Relaxed structures from a DFT study of interstitial Si near the interface of SiO2 on Si3N4

They can include metastable forms and reference structures, such as a clean host or a free molecule. Learned potentials proposed many of the starting structures, and made any amorphous part.

A periodic cell (H11N81O75Si98, charge -1, net moment 1 μB), relaxed in HSE06:
265
Lattice="11.3 0 0 0 11.3 0 0.0291 0.0511 25.4063" pbc="T T T"
O 8.436 8.761 0.015
O 6.342 10.118 0.171
O 9.037 5.876 0.338
Si 6.88 8.586 0.267
N 1.824 6.493 0.35
N 10.775 7.864 0.425
Si 3.282 9.751 0.37
O 10.485 10.587 0.471
Si 9.685 2.218 0.78
O 4.975 5.913 0.862
N 4.219 8.363 0.859
N 1.719 9.3 0.894
O 11.135 2.924 0.989
Si 1.199 1.993 1.128
N 3.844 11.156 1.148
Si 6.108 4.797 1.16
N 8.349 3.086 1.324
Si 5.572 10.898 1.327
Si 3.494 3.82 1.358
Si 10.042 6.602 1.39
N 6.317 1.034 1.656
O 2.595 2.528 1.745
N 5.097 3.506 1.78
N 6.646 7.938 1.849
N 9.302 0.882 1.956
N 11.236 5.507 1.994
Si 1.549 6.149 1.97
Si 10.648 11.132 2.014
Si 7.81 1.605 2.134
N 0.717 0.873 2.289
N 2.723 4.966 2.335
Si 5.07 8.406 2.413
N 7.137 5.28 2.459
Si 1.357 9.204 2.597
Si 5.552 2.15 2.758
Si 8.072 3.899 2.822
N 5.267 10.042 2.839
N 9.188 7.102 2.88
N 11.038 9.751 2.928
Si 3.822 11.015 2.932
Si 7.436 6.92 2.971
H 10.336 9.023 2.995
N 1.523 7.549 3.071
N 7.101 2.566 3.439
Si 11.019 4.628 3.459
H 3.665 6.873 3.506
N 2.436 10.189 3.528
N 4.364 1.253 3.667
N 9.531 3.86 3.738
N 4.438 7.484 3.717
N 0.91 3.438 3.763
Si 0.752 1.712 3.883
Si 2.413 4.248 3.855
H 9.774 1.903 4.146
N 10.508 1.305 4.486
Si 9.702 6.725 4.525
N 11.21 6.011 4.626
N 6.871 7.389 4.582
N 2.469 5.679 4.723
Si 1.396 6.929 4.72
N 2.014 1.156 4.921
N 3.48 3.535 4.98
Si 3.574 1.874 5.119
N 8.485 5.566 5.107
Si 1.941 10.73 5.113
H 7.465 2.469 5.209
Si 5.294 7.209 5.176
Si 9.077 4.031 5.457
N 0.374 10.435 5.667
Si 10.328 0.324 5.813
N 9.314 7.792 5.824
Si 7.839 6.863 5.92
N 8.127 2.712 5.952
Si 3.366 4.997 5.951
N 4.926 5.667 6.013
N 1.91 7.713 6.192
N 3.139 10.147 6.214
H 5.634 10.7 6.274
N 8.97 10.683 6.272
H 10.906 5.004 6.361
N 5.12 8.287 6.549
N 10.235 4.297 6.63
N 4.257 1.54 6.662
Si 3.41 8.535 6.788
Si 9.353 9.09 6.885
Si 4.387 11.127 6.904
N 2.328 5.172 7.34
N 10.775 0.842 7.35
Si 5.859 5.269 7.424
N 7.055 6.563 7.388
Si 0.409 10.647 7.376
Si 7.539 2.481 7.546
N 6.139 3.55 7.619
Si 1.88 6.791 7.712
N 7.751 9.158 7.732
Si 6.378 8.142 7.848
Si 8.05 10.895 7.761
N 6.864 0.862 7.88
N 10.82 9.278 7.908
N 1.691 0.204 8.11
Si 4.746 2.564 8.058
N 0.656 3.137 8.213
Si 10.32 3.761 8.213
N 3.22 7.678 8.295
Si 0.593 1.479 8.454
N 8.994 2.693 8.489
Si 2.008 4.055 8.591
N 4.318 10.808 8.606
N 3.34 3.116 8.839
N 4.967 5.539 8.833
N 0.623 6.955 8.884
Si 5.715 0.378 9.182
Si 0.329 8.618 9.248
N 8.937 11.153 9.204
Si 4.338 7.002 9.419
N 5.652 8.138 9.444
Si 2.692 10.956 9.373
N 10.256 4.857 9.524
Si 9.477 1.458 9.608
N 5.176 1.877 9.648
H 5.297 4.957 9.592
N 1.776 9.536 9.813
N 11.151 1.32 10.004
N 1.725 4.838 10.102
H 9.433 4.774 10.1
Si 0.271 5.746 10.133
N 6.487 10.661 10.264
Si 3.624 2.259 10.353
N 2.601 0.914 10.552
H 8.865 7.101 10.747
Si 8.064 11.2 10.668
N 10.949 8.75 10.801
Si 5.874 9.158 10.801
N 8.414 1.598 10.936
N 3.862 6.476 10.995
Si 2.908 5.007 11.311
Si 1.188 9.31 11.413
Si 0.752 1.107 11.485
Si 9.983 7.586 11.572
N 3.614 3.442 11.661
N 11.157 6.295 11.74
O 7.056 8.785 11.868
N 4.479 9.152 11.868
N 0.957 10.76 12.232
Si 3.733 7.636 12.257
N 2.027 8.057 12.346
N 8.655 10.821 12.256
Si 8.97 1.245 12.502
N 10.611 1.637 12.647
O 2.176 5.448 12.713
O 5.491 4.633 12.907
Si 1.117 6.673 12.859
Si 7.412 9.957 12.972
N 6.052 11.052 13.018
N 9.521 8.208 13.078
Si 4.374 3.479 13.239
H 9.984 9.085 13.277
Si 4.6 10.204 13.275
O 7.35 6.681 13.426
O 3.301 11.121 13.485
O 7.851 1.76 13.601
O 5.197 2.182 13.716
N 4.604 7.011 13.694
Si 1.725 10.826 13.73
Si 5.952 5.917 13.751
Si 6.396 1.143 13.951
Si 11.292 1.844 14.145
Si 8.299 7.793 14.172
O 0.788 3.23 14.435
O 0.766 6.965 14.441
O 3.37 3.808 14.518
O 1.085 0.721 14.567
N 7.54 9.309 14.586
O 1.496 9.503 14.613
N 4.836 9.489 14.858
O 10.093 1.601 15.211
O 6.322 5.233 15.185
Si 4.474 7.864 15.186
O 6.417 0.453 15.441
Si 2.051 3.475 15.422
O 9.02 7.125 15.421
Si 1.498 8.098 15.373
Si 6.279 10.114 15.583
O 2.99 7.616 15.737
O 2.37 2.147 16.318
O 5.529 7.323 16.323
O 1.459 4.596 16.502
Si 6.309 5.923 16.63
Si 10.112 2.089 16.722
O 10.246 3.686 16.718
O 0.874 8.401 16.837
Si 9.154 6.854 16.974
O 10.559 6.113 17.219
O 6.143 9.934 17.205
O 1.832 10.863 17.214
Si 0.031 4.708 17.303
Si 1.647 1.168 17.392
O 8.726 1.681 17.374
O 7.753 6.116 17.357
O 0.074 1.481 17.523
O 5.496 4.915 17.551
O 9.263 8.214 17.819
Si 1.309 9.518 17.943
O 4.743 2.666 18.423
Si 5.921 10.665 18.638
Si 5.749 3.886 18.75
O 6.903 0.608 18.77
O 2.348 1.523 18.799
Si 7.95 1.795 18.759
O 11.217 9.804 18.754
O 7.229 3.24 18.892
O 0.191 4.423 18.881
O 2.498 8.952 18.933
O 4.48 0.056 18.971
Si 10.089 8.66 19.136
Si 3.893 1.553 19.225
O 6.285 9.59 19.804
O 8.979 1.496 19.955
O 5.483 4.793 20.05
O 8.911 9.254 20.084
O 3.683 6.827 20.241
Si 2.558 8.026 20.297
Si 0.203 4.447 20.484
Si 0.287 7.506 20.518
O 3.876 2.159 20.726
O 1.552 3.642 20.831
Si 7.525 9.558 20.853
Si 4.619 5.737 21.028
O 0.179 5.972 21.028
O 10.189 3.824 21.207
Si 8.943 0.752 21.384
Si 2.966 3.245 21.501
O 7.699 11.029 21.527
O 11.172 8.636 21.623
O 10.321 11.237 21.574
O 2.948 8.896 21.651
O 3.7 4.657 21.814
O 5.635 6.472 22.028
O 7.269 8.482 22.016
Si 11.01 10.041 22.389
O 8.817 1.939 22.471
Si 9.846 3.173 22.656
O 1.206 10.566 22.745
O 2.637 2.487 22.866
Si 6.741 7.246 22.909
Si 2.307 9.415 23.042
O 11.243 2.58 23.177
O 7.994 6.28 23.272
O 10.105 9.624 23.643
Si 1.389 2.905 23.773
O 9.217 4.132 23.789
O 1.411 4.582 23.847
O 1.449 8.244 23.806
O 3.693 6.504 24.045
O 3.393 9.9 24.138
N 6.117 7.724 24.433
Si 8.288 5.249 24.494
Si 2.542 5.475 24.617
H 9.594 1.705 24.852
O 1.572 1.843 24.985
O 6.878 4.712 25.105
O 3.369 4.209 25.212
Si 4.697 7.143 25.189
Si 9.964 9.286 25.201
Si 1.138 8.028 25.38

A periodic cell (H11N81O75Si98, charge -2), relaxed in HSE06:
265
Lattice="11.3 0 0 0 11.3 0 0.0291 0.0511 25.4063" pbc="T T T"
Si 1.078 7.929 0.001
Si 6.913 8.624 0.248
O 6.33 10.139 0.161
Si 3.241 9.727 0.327
O 10.55 10.576 0.331
N 1.828 6.454 0.358
O 9.084 5.811 0.453
N 10.747 7.861 0.45
Si 9.667 2.242 0.7
O 5.03 5.923 0.824
N 4.229 8.362 0.817
N 1.712 9.251 0.913
O 11.108 2.945 0.983
Si 1.183 2.027 1.102
Si 6.162 4.803 1.097
N 3.805 11.14 1.123
N 8.33 3.079 1.301
Si 5.534 10.898 1.304
Si 3.519 3.826 1.359
Si 10.06 6.618 1.441
N 6.297 1.023 1.646
O 2.581 2.551 1.739
N 9.293 0.856 1.834
N 5.129 3.509 1.753
N 6.668 7.966 1.842
Si 10.654 11.117 1.884
N 11.257 5.519 2.043
Si 1.572 6.136 1.982
Si 7.809 1.585 2.085
N 0.701 0.88 2.245
N 2.76 4.968 2.36
Si 5.065 8.407 2.372
N 7.14 5.28 2.453
Si 1.333 9.193 2.593
Si 5.554 2.148 2.741
Si 8.066 3.89 2.799
N 5.233 10.042 2.823
N 9.183 7.115 2.92
H 10.301 9.047 2.937
N 11.009 9.77 2.87
Si 3.788 11.011 2.907
Si 7.427 6.924 2.963
N 1.505 7.546 3.092
N 7.114 2.54 3.42
Si 11.007 4.632 3.482
H 3.66 6.864 3.458
N 2.407 10.186 3.534
N 4.341 1.261 3.656
N 9.51 3.867 3.744
N 4.426 7.478 3.682
Si 0.721 1.7 3.843
N 0.893 3.431 3.765
Si 2.4 4.239 3.858
H 9.745 1.906 4.099
N 10.47 1.302 4.45
Si 9.674 6.729 4.554
N 6.84 7.388 4.585
N 2.426 5.668 4.736
N 11.178 6.01 4.671
Si 1.363 6.925 4.727
N 1.976 1.151 4.91
N 3.451 3.53 5.004
Si 3.541 1.867 5.111
N 8.453 5.572 5.129
Si 1.9 10.728 5.106
H 7.421 2.475 5.184
Si 5.256 7.212 5.156
Si 9.033 4.031 5.451
N 0.327 10.434 5.667
Si 10.277 0.324 5.773
N 8.057 2.728 5.949
Si 7.795 6.866 5.929
N 9.272 7.796 5.855
Si 3.322 4.998 5.964
N 4.88 5.675 6.017
N 1.871 7.714 6.201
H 10.872 4.985 6.339
N 3.071 10.156 6.25
N 8.911 10.701 6.262
H 5.543 10.673 6.445
N 5.068 8.284 6.542
N 10.195 4.289 6.626
N 4.184 1.545 6.689
Si 3.363 8.535 6.793
Si 9.291 9.109 6.89
Si 4.272 11.146 6.985
N 10.723 0.871 7.305
N 2.287 5.19 7.362
Si 5.799 5.289 7.434
N 7.006 6.571 7.399
Si 0.35 10.664 7.373
Si 7.463 2.505 7.537
N 6.064 3.562 7.643
Si 1.835 6.812 7.731
N 7.687 9.18 7.722
Si 7.967 10.915 7.739
Si 6.324 8.151 7.848
N 6.785 0.893 7.904
N 10.753 9.31 7.933
N 1.625 0.238 8.125
Si 4.678 2.569 8.086
N 0.592 3.176 8.249
Si 10.256 3.803 8.221
N 3.171 7.706 8.316
Si 0.524 1.518 8.399
N 8.923 2.735 8.479
Si 1.956 4.087 8.618
N 4.198 10.873 8.705
N 4.909 5.562 8.844
N 3.27 3.121 8.864
N 0.577 6.98 8.905
Si 5.65 0.398 9.231
N 8.87 11.18 9.168
Si 0.24 8.633 9.281
Si 4.297 7.033 9.438
N 5.612 8.166 9.448
Si 2.573 11.008 9.431
N 10.209 4.887 9.539
Si 9.389 1.481 9.56
H 5.259 4.995 9.606
N 5.086 1.887 9.703
N 1.682 9.578 9.838
N 11.064 1.306 9.943
N 1.692 4.861 10.134
H 9.368 4.857 10.093
Si 0.23 5.77 10.163
N 6.461 10.662 10.257
Si 3.551 2.333 10.408
N 2.382 1.047 10.637
Si 8.035 11.206 10.658
Si 5.851 9.164 10.833
N 8.406 1.61 10.935
H 8.781 7.087 10.949
N 10.889 8.72 10.856
N 3.85 6.509 11.014
Si 2.902 5.053 11.334
Si 0.605 0.92 11.36
Si 1.153 9.256 11.444
N 3.64 3.511 11.693
Si 9.939 7.572 11.713
N 11.13 6.282 11.771
O 7.053 8.778 11.876
N 4.457 9.185 11.887
N 0.916 10.743 12.211
N 8.682 10.808 12.209
Si 3.748 7.652 12.307
N 2.014 8.033 12.336
Si 9.03 1.227 12.466
N 10.735 1.661 12.562
O 2.181 5.454 12.739
O 5.577 4.744 12.949
Si 1.101 6.655 12.882
Si 7.417 9.972 12.972
N 6.056 11.089 12.972
Si 4.472 3.57 13.265
N 9.56 8.182 13.252
Si 4.6 10.249 13.313
H 10.18 8.943 13.508
O 3.235 11.111 13.477
O 7.951 1.712 13.596
O 5.307 2.246 13.602
N 4.642 7.07 13.718
Si 1.657 10.821 13.747
Si 6.444 1.163 13.928
Si 5.976 5.975 13.935
O 7.425 6.755 13.864
Si 0.036 1.964 14.125
O 1.025 3.231 14.209
O 0.678 6.931 14.415
O 0.955 0.704 14.537
Si 8.378 7.956 14.473
O 1.305 9.477 14.493
O 3.49 3.833 14.559
N 7.556 9.459 14.587
N 4.858 9.56 14.876
O 10.121 2.095 15.151
Si 4.439 7.947 15.216
O 6.171 5.17 15.339
Si 1.347 8.111 15.349
O 6.371 0.531 15.417
Si 2.133 3.43 15.402
O 2.89 7.712 15.527
Si 6.313 10.186 15.639
O 9.102 7.789 15.89
O 2.373 2.042 16.203
O 5.505 7.355 16.296
O 1.416 4.464 16.455
Si 6.289 5.989 16.74
O 0.57 8.451 16.689
Si 10.072 2.059 16.777
O 10.535 5.97 16.947
O 1.811 10.788 17.141
O 8.672 1.418 17.172
Si 9.267 6.912 17.237
O 6.366 9.894 17.187
Si 1.63 1.074 17.32
O 0.034 1.248 17.313
O 10.29 3.547 17.325
O 7.797 6.201 17.297
Si 0.105 4.708 17.426
O 5.548 5.117 17.831
Si 1.216 9.43 17.919
O 4.555 2.88 18.44
O 4.432 9.096 18.422
Si 7.783 1.503 18.536
O 7.176 3.025 18.524
Si 3.078 8.153 18.47
O 9.575 7.657 18.64
O 11.051 9.836 18.639
Si 5.519 10.359 18.619
O 4.309 0.2 18.67
O 6.689 0.409 18.725
O 2.217 1.641 18.714
Si 5.81 3.834 18.769
O 0.543 4.864 18.96
Si 3.791 1.62 19.116
Si 9.989 8.983 19.496
O 8.907 1.369 19.712
O 8.575 9.668 19.856
O 5.996 9.815 20.135
O 5.9 4.454 20.257
Si 0.841 4.913 20.545
Si 2.732 7.349 20.584
O 3.917 1.945 20.7
O 3.99 6.288 20.674
O 1.998 3.814 20.838
O 1.394 6.38 20.936
Si 7.365 9.851 20.927
O 10.659 8.799 20.989
Si 8.96 0.942 21.255
Si 5.065 5.331 21.32
O 10.76 4.489 21.367
O 10.292 0.087 21.628
Si 3.238 3.093 21.584
O 7.707 11.279 21.679
O 3.022 8.332 21.911
O 9.008 2.387 22.013
O 7.337 8.637 22.047
Si 10.895 9.965 22.098
O 4.275 4.191 22.181
O 6.092 6.216 22.189
O 1.177 10.23 22.361
Si 10.082 3.503 22.479
O 2.648 2.313 22.852
Si 6.951 7.346 22.932
Si 2.239 9.185 22.983
O 11.284 2.628 23.098
O 8.29 6.572 23.449
O 10.189 9.458 23.484
Si 1.434 2.877 23.703
O 9.342 4.275 23.718
O 1.512 4.556 23.779
O 1.292 8.163 23.837
O 3.727 6.501 24.037
O 3.225 9.861 24.108
N 6.171 7.763 24.42
Si 8.416 5.343 24.491
Si 2.582 5.47 24.596
H 9.582 1.799 24.741
O 1.542 1.862 24.97
O 6.976 4.779 25.054
Si 4.754 7.153 25.139
Si 10.005 9.264 25.064
O 3.401 4.216 25.224
O 8.487 8.914 25.387

A periodic cell (H11N81O75Si97), relaxed in r2SCAN:
264
Lattice="11.3 0 0 0 11.3 0 0.0291 0.0511 25.4063" pbc="T T T"
O 6.307 10.246 0.097
N 1.871 6.474 0.217
Si 7.04 8.823 0.171
O 8.567 9.094 0.175
O 9.047 5.89 0.343
Si 5.248 7.301 0.307
Si 3.219 9.78 0.307
O 10.674 10.67 0.325
N 10.768 7.896 0.407
Si 9.624 2.222 0.648
O 5.032 5.806 0.709
O 11.077 2.903 0.9
N 4.196 8.443 0.919
N 1.712 9.274 0.882
Si 1.141 1.963 1.015
Si 6.2 4.682 1.005
N 3.796 11.184 1.108
Si 3.495 3.866 1.169
N 8.319 3.093 1.287
Si 5.519 10.99 1.27
Si 10.05 6.645 1.359
O 2.555 2.581 1.473
N 6.298 1.087 1.615
N 5.092 3.484 1.632
N 6.515 7.903 1.679
N 9.272 0.847 1.824
N 11.258 5.545 1.949
Si 1.597 6.145 1.866
Si 10.672 11.155 1.907
Si 7.805 1.605 2.102
N 0.715 0.911 2.265
N 2.777 4.975 2.258
N 7.119 5.27 2.367
Si 5.028 8.563 2.481
Si 1.345 9.21 2.567
Si 5.531 2.2 2.709
Si 8.075 3.909 2.787
N 9.136 7.144 2.828
N 5.29 10.173 2.831
Si 7.392 6.891 2.897
H 10.303 9.063 2.917
N 11.02 9.78 2.86
Si 3.776 11.091 2.899
N 1.541 7.553 3.019
N 7.087 2.591 3.412
Si 11.022 4.661 3.409
H 3.504 7.158 3.494
N 2.424 10.21 3.514
N 4.309 1.333 3.624
N 0.928 3.475 3.694
N 9.528 3.896 3.713
N 4.392 7.581 3.714
Si 0.733 1.753 3.837
Si 2.443 4.286 3.787
H 9.75 1.949 4.099
N 10.483 1.358 4.454
Si 9.665 6.78 4.48
N 6.81 7.411 4.496
N 11.168 6.055 4.586
N 2.438 5.703 4.684
Si 1.361 6.949 4.677
N 1.982 1.191 4.905
N 3.468 3.575 4.963
Si 3.54 1.919 5.117
N 8.445 5.613 5.053
Si 1.905 10.766 5.096
H 7.424 2.528 5.204
Si 5.244 7.24 5.158
Si 9.049 4.086 5.437
N 0.336 10.474 5.661
Si 10.29 0.375 5.778
N 9.259 7.854 5.777
Si 3.311 5.031 5.938
Si 7.792 6.908 5.864
N 8.08 2.782 5.951
N 4.878 5.704 5.994
N 1.867 7.742 6.159
N 3.08 10.202 6.239
N 8.92 10.75 6.254
H 10.861 5.079 6.368
H 5.54 10.735 6.446
N 5.08 8.325 6.526
N 10.177 4.384 6.642
N 4.176 1.602 6.701
Si 3.363 8.576 6.763
Si 9.301 9.146 6.856
Si 4.269 11.197 6.997
N 10.744 0.911 7.309
N 7.018 6.613 7.341
N 2.289 5.221 7.352
Si 5.814 5.319 7.407
Si 0.372 10.702 7.374
Si 7.485 2.543 7.545
N 6.08 3.598 7.641
Si 1.824 6.85 7.711
N 7.711 9.214 7.718
Si 7.995 10.953 7.748
Si 6.344 8.193 7.833
N 6.809 0.929 7.915
N 10.764 9.335 7.909
N 1.644 0.282 8.146
Si 4.689 2.619 8.112
N 0.603 3.219 8.244
Si 10.264 3.852 8.231
N 3.16 7.757 8.285
Si 0.535 1.559 8.412
N 8.942 2.767 8.498
Si 1.971 4.123 8.635
N 4.212 10.921 8.719
N 4.923 5.612 8.811
N 3.298 3.178 8.922
N 0.584 7.004 8.917
Si 5.674 0.438 9.247
N 8.895 11.216 9.186
Si 0.217 8.66 9.28
Si 4.295 7.079 9.395
N 5.615 8.21 9.429
Si 2.586 11.049 9.462
Si 9.403 1.522 9.6
N 10.215 4.921 9.564
H 5.262 5.045 9.579
N 5.125 1.931 9.731
N 1.653 9.628 9.854
N 11.088 1.351 9.972
H 9.396 4.83 10.149
N 1.702 4.877 10.169
Si 0.238 5.795 10.193
N 6.481 10.692 10.277
Si 3.609 2.392 10.474
N 2.418 1.097 10.691
Si 8.06 11.216 10.677
Si 5.833 9.205 10.822
N 10.837 8.75 10.854
N 8.421 1.621 10.982
N 3.827 6.576 10.969
H 8.745 7.094 11.003
Si 0.623 0.954 11.397
Si 2.924 5.103 11.36
Si 1.094 9.302 11.444
Si 9.917 7.587 11.74
N 3.771 3.617 11.769
N 11.12 6.307 11.809
N 4.393 9.298 11.824
O 6.972 8.77 11.933
Si 3.655 7.772 12.192
N 8.668 10.793 12.242
N 1.948 8.075 12.312
N 0.921 10.76 12.267
Si 9.036 1.217 12.511
N 10.734 1.663 12.6
O 2.192 5.491 12.762
Si 1.098 6.68 12.915
Si 7.397 9.962 13.008
N 6.047 11.095 13.034
N 9.543 8.189 13.299
Si 4.559 10.293 13.302
Si 4.503 3.623 13.421
H 10.14 8.98 13.525
O 3.234 11.204 13.533
O 5.335 2.269 13.637
O 5.651 4.8 13.559
N 4.481 7.195 13.597
O 7.974 1.675 13.676
Si 1.668 10.812 13.812
Si 6.448 1.169 13.982
O 7.429 6.731 14.023
Si 5.864 6.299 14.087
Si 0.053 1.943 14.153
O 1.154 3.116 14.185
O 0.766 6.95 14.476
O 0.831 0.597 14.63
Si 8.405 7.971 14.57
O 1.557 9.433 14.587
N 7.519 9.453 14.646
O 3.518 3.83 14.704
N 4.802 9.533 14.88
O 10.172 2.266 15.179
Si 4.334 7.925 15.159
O 6.329 0.531 15.482
Si 2.164 3.319 15.461
Si 1.419 8.086 15.476
Si 6.235 10.188 15.634
O 5.551 6.826 15.718
O 2.941 7.621 15.855
O 9.157 7.839 15.973
O 2.427 1.894 16.197
O 1.413 4.326 16.509
Si 10.137 2.081 16.788
O 0.618 8.388 16.794
O 10.568 5.905 16.906
O 8.716 1.437 17.128
O 6.118 9.858 17.202
Si 1.643 0.946 17.315
O 0.059 1.182 17.258
O 5.684 4.823 17.346
O 7.868 6.125 17.257
Si 9.318 6.863 17.268
O 1.822 10.655 17.267
Si 6.246 6.361 17.41
O 10.324 3.492 17.519
Si 0.125 4.674 17.478
Si 1.093 9.374 18.084
O 5.703 7.411 18.365
Si 7.93 1.619 18.52
O 4.638 2.735 18.474
O 4.319 0.065 18.631
O 7.273 3.084 18.58
Si 5.837 3.812 18.593
O 10.872 9.899 18.58
Si 5.752 10.619 18.602
O 6.792 0.537 18.668
O 2.229 1.569 18.695
O 9.65 7.554 18.695
O 0.6 4.927 18.992
Si 3.782 1.511 19.115
O 1.882 8.661 19.191
Si 9.964 8.941 19.494
O 8.985 1.371 19.71
O 8.491 9.561 19.795
O 5.847 4.699 19.955
O 5.928 9.805 19.991
Si 0.744 4.8 20.582
O 3.82 1.768 20.712
O 3.759 6.218 20.664
Si 7.291 9.769 20.847
O 1.952 3.749 20.882
O 10.606 8.823 21.009
Si 8.865 0.908 21.247
Si 5 5.321 21.163
O 1.157 6.249 21.199
O 10.639 4.305 21.286
O 10.195 0.09 21.634
Si 3.214 2.989 21.57
Si 2.615 6.811 21.621
O 7.593 11.227 21.561
O 2.892 8.388 21.876
O 8.811 2.33 22.049
O 4.387 4.035 21.958
O 7.2 8.604 21.998
Si 10.854 10.002 22.088
O 5.881 6.241 22.178
O 1.131 10.363 22.348
Si 9.998 3.361 22.447
O 2.639 2.323 22.916
O 11.194 2.383 22.929
Si 6.868 7.296 22.875
Si 2.189 9.321 22.963
O 2.868 6.147 23.139
O 8.208 6.473 23.295
O 10.136 9.517 23.489
Si 1.276 2.636 23.685
O 9.389 4.217 23.708
O 1.218 8.312 23.799
O 1.157 4.249 24.054
O 3.239 9.911 24.084
Si 2.308 5.349 24.401
Si 8.425 5.305 24.401
N 6.291 7.826 24.454
H 9.472 1.759 24.704
O 1.355 1.553 24.901
O 3.427 4.349 25.035
O 6.992 4.718 24.959
Si 10.107 9.367 25.078
Si 1.126 8.006 25.355
